Simulation summary

r2SCAN+rVV10 gives the (10$\bar{1}$0) surface of wurtzite cadmium selenide a surface energy γ of 0.4 J/m^2.